Formula & Space group & Functional & Result \\
\hline
AgC2O2 & #14 & r²SCAN+rVV10 & per-atom electron population of the occupied Ag(4d) states 9.9; mean energy of the filled silver 4d states measured from the valence band edge -1.91 eV; per-atom electron population of the occupied C(2p) states 2.2; mean energy of the filled carbon 2p states measured from the valence band edge -6.49 eV; per-atom electron population of the occupied O(2p) states 4.7; mean energy of the filled oxygen 2p states measured from the valence band edge -4.86 eV \\
La3Mg3Ir & #227 & DFT-r2SCAN & per-atom electron population of the occupied La(5d) states 2.3; centroid of the occupied La 5d PDOS (EF = 0) -1.76 eV; per-atom electron population of the occupied La(4f) states 0.2; centroid of the occupied La 4f PDOS (EF = 0) -1.93 eV; per-atom electron population of the occupied Ir(5d) states 7.9; centroid of the occupied Ir 5d PDOS (EF = 0) -2.97 eV \\
Y2IrPt3Ge4 & #115 & DFT-r2SCAN & per-atom electron population of the occupied Ge(4s) states 1.4; centroid of the occupied Ge 4s PDOS (EF = 0) -9.54 eV; per-atom electron population of the occupied Ge(4p) states 2.9; centroid of the occupied Ge 4p PDOS (EF = 0) -4.30 eV \\
AlH7B2P2O13 & C2/c & DFT-r2SCAN & per-atom electron population of the occupied Al(3p) states 0.7; mean energy of the filled aluminum 3p states measured from the valence band edge -4.97 eV; per-atom electron population of the occupied H(1s) states 0.4; mean energy of the filled hydrogen 1s states measured from the valence band edge -6.65 eV; per-atom electron population of the occupied B(2p) states 1.1; mean energy of the filled boron 2p states measured from the valence band edge -6.24 eV \\